DFT results

- nitrogen vacancy near the interface of (1-100)-oriented GaN with SiO2, 4.4 Å into the GaN from interface 2, at a site bonded to 4 Ga: DFT-HSE06 (remark: one site in one model; shallow levels aren't counted) energetically favoured charge state with EF at the top of the GaN valence band 3 e, q(EF = E_CBM), GaN -1 e
- Ga dangling bond (backed by three N) with added Cl near the interface of Al2SiO5 on GaN(0001), 0.8 Å into the GaN from interface 1, the Ga face, (0001), of GaN against Al2SiO5: DFT-HSE06 (remark: one site in one model; shallow levels aren't counted; a lower structure may be missing; the passivant also bonds to other atoms; includes a wider rearrangement of the stack) energetically favoured charge state with EF at the top of the GaN valence band 2 e, q(EF = E_CBM), GaN 0.00 e
- oxygen vacancy near the interface of (0001)-oriented GaN with Al2O3, 0.8 Å into the amorphous Al2O3 from interface 1, the Ga face, (0001), of GaN against Al2O3, at a site bonded to 2 Al + 1 Ga: DFT-r2SCAN (remark: one site in one model; shallow levels aren't counted; a lower structure may be missing) energetically favoured charge state with EF at the top of the GaN valence band 2 e, q(EF = E_CBM), GaN 0.00 e
- N vacancy near the interface of pseudomorphic Al0.25Ga0.75N on GaN(0001), 6.0 Å into the Al0.25Ga0.75N from interface 1, the Ga face, (0001), of GaN against Al0.25Ga0.75N, at a site bonded to 1 Al + 3 Ga: TASK (remark: one site in one model; shallow levels aren't counted) energetically favoured charge state with EF at the top of the GaN valence band 3 e, q(EF = E_CBM), GaN -1 e
- V_N near the interfaces of Si3N4 on polar-terminated GaN, 6.0 Å into the GaN from interface 2, the N face, (000-1), of GaN against Si3N4, at a site bonded to 4 Ga: HISS (remark: one site in one model; shallow levels aren't counted) energetically favoured charge state with EF at the top of the GaN valence band 3 e, q(EF = E_CBM), GaN -1 e